Computed values

1. Ni2AlGe3 in C2221: MS1 (remark: doubtful: it includes the strain energy of another functional's geometry) energy of formation -0.4 eV/atom
2. perovskite CaRuO3: r²SCAN energy of formation -2.1 eV/atom
3. Zr5FePt2 in Pbam: HSE (remark: doubtful: it includes the strain energy of another functional's geometry) energy of formation -0.5 eV/atom
4. rhombohedral As1 Ca1 Cl1 Zn1 in #166: r²SCAN+D3(BJ) energy of formation -1.5 eV/atom
5. HfTi5N5 in C2/m: LDA (remark: doubtful: it includes the strain energy of another functional's geometry) energy of formation -2.1 eV/atom
6. TaTiNb5V5 in P2/m: r²SCAN energy of formation 0.1 eV/atom
7. tetragonal Ba1 Ca2 Mg1 in #99: optPBE-vdW (remark: doubtful: it includes the strain energy of another functional's geometry) energy of formation 0.0 eV/atom
8. CuAgP2Se2 in Pmc21: WC (remark: doubtful: it includes the strain energy of another functional's geometry) energy of formation -0.1 eV/atom
9. Cd2Al8As7PS2 in Pm: r²SCAN energy of formation -0.7 eV/atom
10. monoclinic Ga1 In5 N6 in #8: PET-OMAD-S (machine-learned potential) energy of formation -0.1 eV/atom
11. Zn2Ga4SeS7 in Pm: r²SCAN+D3(BJ) (remark: doubtful: it includes the strain energy of another functional's geometry) energy of formation -0.8 eV/atom
12. triclinic Au4 Ge1 O6 Si1 in #1: r²SCAN (remark: doubtful: two programs disagree under PBEsol) energy of formation -1.0 eV/atom